Computed values

compound & space group & method & formation energy from the elements [eV per atom] \\
\hline
GaGe & No. 36 & PET-OMAD-S (machine-learned potential) & 0.0 \\